Calculated properties

Within rev-vdW-DF2, InBN2 [R32, no. 155] (P = 12 GPa) is found to have a volume of 11.1 Å³ per atom.
Within MACE-MPA-0 (machine-learned potential), Mn2IrPd [C2/m, no. 12] (under biaxial strain of +1% in the (001) plane) is found to have a volume of 14.7 Å³ per atom.